Calculated properties

* Cu2AlBS4 (#42): HSE06 atomic volume 16.3 Å^3/atom
* Zr2NiAs2 (#194): HSE06 heat of formation -1.21 eV atom⁻¹
* ordered Zr0.5Ti0.5C (#164): PBEsol lowest optical phonon frequency at Γ (imaginary shown as negative) 111.9 1/cm
* Hf3S5Te (P3m1), +1.5% shear strain between [11-20] and [0001]: HSE06+D3(BJ) calculated band gap E_g 0.00 eV
* Ca3OTe2 (P-3m1): SevenNet-0 (machine-learned potential) lowest optical phonon frequency at Γ (imaginary shown as negative) 65.53 1/cm
* CsCuAs (#12), -0.5% biaxial strain in the (100) plane: r²SCAN (remark: doubtful: the k-mesh, or the interpolation on it, may be too coarse) ⟨d_NN⟩ 2.721 Å, shortest Cu–X distance (X in the first shell) 2.313 Å, distance from Cu to its farthest first-shell neighbor 2.510 Å
* 1T-NbTe2 (P-3m1): PET-MAD-S 1.6 (machine-learned potential) (remark: doubtful: it includes the strain energy of another functional's geometry) heat of formation -0.52 eV atom⁻¹
* BaCu2TiS4 (#23), at 3 GPa: r²SCAN atomic volume 21.4 Å^3/atom
* ZrTiPd2Si4 (#6), +1.5% biaxial strain in the (001) plane, other dimensions held: r²SCAN density of states within about 0.2 eV of the Fermi energy 0.388 states/eV per atom, strain energy 7.142 meV atom⁻¹, mean in-plane stress σ_∥ (positive = tensile) 4.791 GPa
* AmSb (R-3m): SCAN+rVV10 (remark: doubtful: it includes the strain energy of another functional's geometry) heat of formation -0.86 eV atom⁻¹
* TlGa3Al3Sb7 (#160): vdW-DF2 (remark: doubtful: it includes the strain energy of another functional's geometry) heat of formation -0.13 eV atom⁻¹
* Sr2BiPO6 (#36), on the lattice of Ca2BiPO6: HSE06 calculated band gap E_g 4.52 eV
* Tl2Ga2SeTe3 (#42): LAK (remark: doubtful: it includes the strain energy of another functional's geometry) heat of formation -0.44 eV atom⁻¹
* Ta3PdNi2 (#123): optB88-vdW calculated band gap E_g 0.00 eV
* IrIn2 (Fddd), +1.5% biaxial strain in the (001) plane: r²SCAN density of states within about 0.4 eV of the Fermi energy 0.514 states/eV per atom, strain energy 5.750 meV atom⁻¹, mean in-plane stress σ_∥ (positive = tensile) 2.988 GPa
* Mg6SnAl (#123): OFR2 atomic volume 20.9 Å^3/atom
* HfSn2PtSe8 (P2/m): r²SCAN+rVV10 (remark: doubtful: it includes the strain energy of another functional's geometry) heat of formation -0.68 eV atom⁻¹
* Sc6AsS4 (#63): PBEsol lowest optical phonon frequency at Γ (imaginary shown as negative) -53.42 1/cm
* Ba4Al2Ge2AsP (#6): MACE-MPA-0 (machine-learned potential) (remark: doubtful: it relaxed to a cell whose proportions differ from the given one's by over 8%) B_0 35 GPa
* Pd6SbTe2 (I4mm), at 10 GPa: r²SCAN density of states within about 0.2 eV of the Fermi energy 0.522 states/eV per atom
* Sc3CuAu (P2/m): PET-OMat-S (machine-learned potential) atomic volume 21.1 Å^3/atom
* ZrCu3S4 (#215): PBEsol lowest optical phonon frequency at Γ (imaginary shown as negative) 84.54 1/cm
* Co4PtNi4 (#139): PBEsol calculated band gap E_g 0.00 eV
* Li5AgSe4 (#12): PBEsol+D3 heat of formation -0.81 eV atom⁻¹
* CrSbS2 (#12): r²SCAN+rVV10 density of states within about 0.4 eV of the Fermi energy 0.151 states/eV per atom, largest on-site spin moment 2.837 Bohr magnetons
* Mg3Zn3S2Se4 (#8): PBEsol orientationally averaged effective hole mass (harmonic average) 0.465 m_0
* VCuIn2 (P4/mmm): r²SCAN stiffness matrix element C13 89.65 GPa, stiffness matrix element C33 168.7 GPa, stiffness matrix element C44 63.87 GPa, ν (Hill average) 0.286, longitudinal sound velocity v_l (polycrystalline) 4.778 km/s, polycrystalline shear wave velocity 2.614 km/s
* YCr2AlO6 (#146), R3 order with 12% unlike pairs: HSE06 (remark: not the ground state) calculated density 5.099 g/cc, ⟨d_NN⟩ 1.960 Å, unit cell dimension a 5.116 Å, c lattice constant 27.23 Å
* TiTaNiGa5 (#123), on the lattice of TiTaNiAl5: WC density of states within about 0.2 eV of the Fermi energy 0.753 states/eV per atom, spin polarization ratio near the Fermi energy -1.59 %, largest on-site spin moment 0.355 Bohr magnetons
* ordered Si1.5Sn0.5C (#156): CHGNet 0.3.0 (machine-learned potential) atomic volume 15.1 Å^3/atom
* YLiO2 (#194): PBEsol static dielectric constant 20.0
* La2CuSn6 (#38), +1% biaxial strain in the (001) plane: PBEsol calculated band gap E_g 0.00 eV